formula; case; method; remark; preferred charge state for a Fermi level at the valence band top of amorphous InGa3Zn2O8 [e]; defect charge state with the Fermi level at the conduction band edge of amorphous InGa3Zn2O8 [e]
N_O defect near the interface between amorphous Al2O3 and the amorphous InGa3Zn2O8 beneath it; at a depth of 6.3 Å in amorphous InGa3Zn2O8 from interface 1, with 1 Ga, 2 In and 1 Zn nearest neighbors; r²SCAN; "one site in one model; shallow levels aren't counted; includes a wider rearrangement of the stack; a lower state of another sort isn't counted; a more oxidized form may be more stable"; 5; -1